When gaseous TaCl5(AsH3)⁺ (doublet, in loosely held pieces, cation of: (arsine)pentachlorotantalum) is calculated with ωB97X-D3(BJ) (remark: DFT may falsely share the charge between the ion's pieces), the Ta-Cl distance (min.) is 2.232 Å and the Ta-As internuclear distance is 4.278 Å.
We ran PBE0-D3(BJ) on gaseous TaCl4(OAc) and found that its shortest Ta–Cl bond distance between the central atom and a ligand is 2.269 Å, its longest Ta-Cl bond length, centre to ligand is 2.319 Å, its shortest Ta–O bond distance between the central atom and a ligand is 2.137 Å, its longest Ta-O bond length, centre to ligand is 2.141 Å, its IAO charge on the central Ta is 1.47 e and its central-atom Ta charge from Bader charge analysis is 2.76 e.
When gaseous TaCl4(SMe)⁻ (doublet, anion of: tetrachloro(methanethiolato)tantalum) is calculated with ωB97X-D3(BJ), the minimum Ta–Cl distance between central atom and ligand is 2.342 Å, the longest center-to-ligand Ta–Cl distance is 2.420 Å, the Ta-S internuclear distance is 2.328 Å, the smallest Cl–Ta–Cl bond angle is 89 °, the largest Cl–Ta–Cl bond angle is 179 ° and the min ∠Cl-Ta-S is 87 °.
When gaseous TaCl4(NMe2)⁻ (doublet, anion of: tetrachloro(dimethylamido)tantalum) is calculated with ωB97X-D3(BJ), the minimum Ta–Cl distance between central atom and ligand is 2.372 Å, the longest center-to-ligand Ta–Cl distance is 2.432 Å, the Ta-N internuclear distance is 1.962 Å, the smallest Cl–Ta–Cl bond angle is 88 °, the largest Cl–Ta–Cl bond angle is 171 ° and the min ∠Cl-Ta-N is 94 °.
When gaseous TaCl4(OEt)⁻ (doublet, anion of: tetrachloro(ethoxo)tantalum) is calculated with ωB97X-D3(BJ), the minimum Ta–Cl distance between central atom and ligand is 2.363 Å, the longest center-to-ligand Ta–Cl distance is 2.438 Å, the Ta-O internuclear distance is 1.870 Å, the smallest Cl–Ta–Cl bond angle is 89 °, the largest Cl–Ta–Cl bond angle is 178 ° and the min ∠Cl-Ta-O is 89 °.
When gaseous TaCl4(dmp) (dmp: 3-dimethylaminopropyl) is calculated with PBE0-D3(BJ), the shortest Ta–Cl bond distance between the central atom and a ligand is 2.276 Å, the longest Ta-Cl bond length, centre to ligand is 2.346 Å, the R(Ta-C), central atom-ligand is 2.183 Å, the R(Ta-N), central atom-ligand is 2.468 Å, the IAO charge on the central Ta is 1.38 e and the central-atom Ta charge from Bader charge analysis is 2.58 e.
We ran ωB97X-D3(BJ) on gaseous TaCl5(PMe3)⁺ (doublet, cation of: pentachloro(trimethylphosphine)tantalum) and found that its minimum Ta–Cl distance between central atom and ligand is 2.213 Å, its longest center-to-ligand Ta–Cl distance is 2.350 Å, its Ta-P internuclear distance is 3.113 Å, its smallest Cl–Ta–Cl bond angle is 86 °, its largest Cl–Ta–Cl bond angle is 156 ° and its min ∠Cl-Ta-P is 66 °.
We ran ωB97X-D3(BJ) on gaseous TaCl4(OiPr) (name: tetrachloro(isopropoxo)tantalum) and found that its minimum Ta–Cl distance between central atom and ligand is 2.296 Å, its longest center-to-ligand Ta–Cl distance is 2.344 Å, its Ta-O internuclear distance is 1.813 Å, its smallest Cl–Ta–Cl bond angle is 88 °, its largest Cl–Ta–Cl bond angle is 176 ° and its min ∠Cl-Ta-O is 90 °.
We ran PBE0-D3(BJ) on gaseous TaCl4(NH2) and found that its shortest Ta–Cl bond distance between the central atom and a ligand is 2.282 Å, its longest Ta-Cl bond length, centre to ligand is 2.318 Å, its R(Ta-N), central atom-ligand is 1.941 Å, its IAO charge on the central Ta is 1.40 e and its central-atom Ta charge from Bader charge analysis is 2.66 e.
When gaseous TaCl5(AsH3) is calculated with PBE0-D3(BJ), the shortest Ta–Cl bond distance between the central atom and a ligand is 2.262 Å, the longest Ta-Cl bond length, centre to ligand is 2.330 Å, the R(Ta-As), central atom-ligand is 2.816 Å, the IAO charge on the central Ta is 1.23 e and the central-atom Ta charge from Bader charge analysis is 2.59 e.
When gaseous TaCl4(dmae) (name: tetrachloro(2-dimethylaminoethoxo)tantalum) is calculated with ωB97X-D3(BJ), the minimum Ta–Cl distance between central atom and ligand is 2.283 Å, the longest center-to-ligand Ta–Cl distance is 2.355 Å, the Ta-O internuclear distance is 1.874 Å, the Ta-N internuclear distance is 2.446 Å, the smallest Cl–Ta–Cl bond angle is 87 ° and the largest Cl–Ta–Cl bond angle is 174 °.
When gaseous TaCl5(SMe2) is calculated with PBE0-D3(BJ), the shortest Ta–Cl bond distance between the central atom and a ligand is 2.266 Å, the longest Ta-Cl bond length, centre to ligand is 2.339 Å, the R(Ta-S), central atom-ligand is 2.734 Å, the IAO charge on the central Ta is 1.25 e and the central-atom Ta charge from Bader charge analysis is 2.62 e.
We ran PBE0-D3(BJ) on gaseous TaCl5(PH3) and found that its shortest Ta–Cl bond distance between the central atom and a ligand is 2.269 Å, its longest Ta-Cl bond length, centre to ligand is 2.335 Å, its R(Ta-P), central atom-ligand is 2.703 Å, its IAO charge on the central Ta is 1.22 e and its central-atom Ta charge from Bader charge analysis is 2.60 e.
When gaseous TaCl5(CO) (name: carbonylpentachlorotantalum) is calculated with ωB97X-D3(BJ), the minimum Ta–Cl distance between central atom and ligand is 2.251 Å, the longest center-to-ligand Ta–Cl distance is 2.321 Å, the Ta-C internuclear distance is 2.412 Å, the min ∠C-Ta-Cl is 80 °, the ∠(C–Ta–Cl)_max is 180 ° and the smallest Cl–Ta–Cl bond angle is 88 °.
When gaseous TaCl4(acac) (acac: acetylacetonato) is calculated with PBE0-D3(BJ), the shortest Ta–Cl bond distance between the central atom and a ligand is 2.292 Å, the longest Ta-Cl bond length, centre to ligand is 2.332 Å, the R(Ta-O), central atom-ligand is 2.044 Å, the IAO charge on the central Ta is 1.46 e and the central-atom Ta charge from Bader charge analysis is 2.81 e.
When gaseous TaCl4(NC4H8) (name: tetrachloro(pyrrolidino)tantalum) is calculated with ωB97X-D3(BJ), the minimum Ta–Cl distance between central atom and ligand is 2.309 Å, the longest center-to-ligand Ta–Cl distance is 2.336 Å, the Ta-N internuclear distance is 1.897 Å, the smallest Cl–Ta–Cl bond angle is 88 °, the largest Cl–Ta–Cl bond angle is 172 ° and the min ∠Cl-Ta-N is 94 °.